Calculated properties

Within DFT-PBEsol, chalcopyrite AgGaTe2 (remark: doubtful) is found to have an avg. NN distance at the Ag site (4 neighbors) of 2.736 Å.